Computed values

compound & case & method & remark & isotropic ²⁹Si hyperfine coupling a [MHz] & axial ²⁹Si hyperfine coupling b (A∥ = a + 2b) [MHz] \\
\hline
diamond cubic elemental silicon & As$_{Si}$-C$_{i}$, charge 0, spin 1/2, about Cs symmetry, nucleus: Si with 4 Si at 2.32 to 2.36 Å, 3.32 Å from the atom with the most spin, mean of 2 alike & DD-PBE0 on HSE06 geometries & sensitive to the k-mesh; the isotropic part lacks core polarization & -26.4 & -4.80 \\